Calculated properties

| Formula | Symmetry | System | Functional | Remark | Result |
|---|---|---|---|---|---|
| Pt$_5$V$_4$Nb | P4/mmm, tetragonal | - | r2SCAN+SOC | doubtful: it includes the strain energy of another functional's geometry | formation energy from the elements -0.61 eV atom⁻¹ |
| (311) BaB$_6$ surface | Pm$\bar{3}$m, cubic | 6.4 Å thick film | PET-OMat-S (machine-learned potential) | - | surface energy γ 1.94 J/m² |
| Mg3Pt7 | C2/m | (100) surface, 20.8 Å film | r²SCAN | - | work function 4.12 eV |
| Sr$_4$PBiO | I4mm, tetragonal | point defect Sb$_\text{Bi}$, sublattice concentration 1/5 | B1WC | - | calculated largest E$_g$ near the Fermi energy 1.799 eV; calculated energy of the lowest unoccupied state relative to the highest occupied state 1.799 eV |